Simulation summary

Crystal; Theory; Distance to the nearest Ru atom (at its lowest site) [Å]; Height above the clean surface's outermost atom (at its lowest site) [Å]; Bader charge (at its lowest site) [e]; Magnitude of its Hirshfeld spin moment (at its lowest site) [μB]
titanium adatom on ruthenium (0001); r2SCAN+rVV10; 2.37; 1.76; 1.12; 0.00